1. Mn2SeTe (P-6m2), -1.2% uniaxial strain along [0001]: DFT-PBEsol net spin moment 0.00 μ_B/atom
2. Co7Ti4Ge6 (Im-3m): DFT-PBE (remark: doubtful) N(E) within ~0.4 eV of E_F 0.614 states/eV per atom
3. LiGa2 (P6/mmm): DFT-PBEsol arithmetic mean of the Voigt and Reuss shear moduli 20.08 GPa, Young's modulus (Voigt–Reuss–Hill average) 53.10 GPa, c11 113.2 GPa, c12 46.81 GPa, c13 24.22 GPa, c33 60.91 GPa
4. Ni2MgP (Pnma): DFT-PBEsol N(E) within ~0.4 eV of E_F 0.385 states/eV per atom
5. BiCuCs2Br6 (P4/mmm): WC heat of formation -1.27 eV/atom
6. SrFeO2 (P4/mmm), on the lattice of CaFeO2: DFT-PBEsol net spin moment 0.76 μ_B/atom
7. SnZn2GeO6 (R3), +3% biaxial strain in the (0001) plane, other dimensions held: DFT-PBE mean NN distance 2.008 Å, shortest O–X distance (X in the first shell) 1.951 Å, longest O–neighbour distance in the first coordination sphere 2.382 Å
8. Sr4SiIBr3 (P-43m): DFT (LDA) mass density 3.446 g cm⁻³, mean NN distance 3.040 Å, unit-cell edge length a 7.108 Å, mean bond length between the Sr site and its 5 nearest neighbours 3.102 Å